First-principles data

At the r2SCAN meta-GGA level, P bound to the Pt vacancy in PtAl2 in Fm-3m, no. 225 (remark: not checked against measurements; the lowest interstitial has a host atom off its site, which may take a high barrier to reach; in the undisturbed crystal it would dissolve less, bind to vacancies much more strongly and perhaps move faster) shows a log10 of the vacancy concentration per host atom required to trap 50% of the P at 100 °C of -36.3, a log10 of the vacancy concentration per host atom required to trap 50% of the P at 400 °C of -20.0 and a log10 of the vacancy concentration per host atom required to trap 50% of the P at 800 °C of -12.4.